{"compound": "wurtzite BeTe", "space_group": "P63mc", "method": "DFT-HSE06", "computed band gap [eV]": 2.9, "experimental value": "BeTe (F-43m): band gap 2.8 eV"}
{"compound": "LiNiO2", "space_group": "P21/c", "method": "r2SCAN+U+rVV10", "largest site-resolved magnetic moment [μB]": 0.98, "magnetization [T]": 0.00, "energetic preference for ferromagnetism over the lowest-lying alternative ordering [meV per magnetic atom]": -3}
{"compound": "LiFeF4", "space_group": "P21212", "method": "r2SCAN+U", "magnetization M [μB/atom]": 0.0}
{"compound": "AuCl", "space_group": "Ibam", "method": "r2SCAN+rVV10", "magnetization M [μB/atom]": 0.0}